- Y2TaPd9 [P4/mmm], B_i^0 center, 24-atom cell, from the pure elements: HSE06 (remark: doubtful: it includes the strain energy of another functional's geometry) formation energy 0.54 eV
- AgAuAl2O4 [P-6m2], Ag_Al^0 center, 32-atom cell, from the pure elements: SCAN (remark: doubtful: it includes the strain energy of another functional's geometry) formation energy 9.27 eV
- LiSc2RuO6 [P21/c], neutral O vacancy (site 2 of 3), 40-atom cell, from the pure elements: r2SCAN+D3(BJ) (remark: not the ground state) formation energy 4.14 eV
- ordered In0.75Al0.25Sb [Amm2], Al_In^0 center (site 2 of 2), 32-atom cell, from the pure elements: MACE-MPA-0 (machine-learned potential) formation energy -0.03 eV
- ScV2B6 [P6/mmm], neutral B interstitial, 27-atom cell, from the pure elements: SevenNet-l3i5 (machine-learned potential) formation energy 2.02 eV
- Ti4TaGe3 [I4/mcm], neutral Ti vacancy, 32-atom cell, from the pure elements: PET-OMAD-S (machine-learned potential) formation energy 2.51 eV
- WMo7 [R-3m], neutral Mo vacancy (site 1 of 3), 32-atom cell, Mo-rich: HSE06 (remark: doubtful: it includes the strain energy of another functional's geometry) formation energy 3.83 eV
- BaPbOsO6 [P312], neutral H interstitial, 27-atom cell, from the pure elements: PBEsol formation energy -1.19 eV
- Ti2MoCu [Fm-3m], Mo_Ti^0 center, 32-atom cell, from the pure elements: N12 (remark: doubtful: it includes the strain energy of another functional's geometry) formation energy 0.71 eV
- AgCr4AlS8 [F-43m], Al_Cr^0 center, 28-atom cell, from the pure elements: HSE06 (remark: not the ground state; doubtful: it includes the strain energy of another functional's geometry) formation energy -0.28 eV
- ZrCuGaGe [P4/nmm], neutral H interstitial, 32-atom cell, from the pure elements: optPBE-vdW (remark: doubtful: it includes the strain energy of another functional's geometry) formation energy 0.37 eV
- Ca2Pt3AuGe4 [P-4m2], Au_i^0 center, 30-atom cell, from the pure elements: PBEsol formation energy 1.69 eV
- La2PdSi3 [P6/mmm], Pd_La^0 center (next to 12 Si), 24-atom cell, from the pure elements: PBEsol formation energy 3.63 eV
- ordered GaAs0.125Sb0.875 [P2], Sb_Ga^0 center (site 2 of 4), 32-atom cell, from the pure elements: LDA (remark: doubtful: it includes the strain energy of another functional's geometry) formation energy 1.73 eV
- Cu6NbWTe8 [P-4m2], Te_i^0 center, 32-atom cell, from the pure elements: PET-OMAD-S (machine-learned potential) formation energy 2.26 eV
- In3GaSe2S2 [Cm], neutral In vacancy (next to 1 In, 2 S and 1 Se), 24-atom cell, from the pure elements: rVV10 formation energy 3.13 eV